Calculated properties

Compound	Space group	Case	Theory	Formation energy E_f [eV]
CuRhF6	R-3, no. 148	neutral H in an interstitial position (H_i), pure-element reservoirs, 32-atom supercell	DFT (PBEsol)	-1.19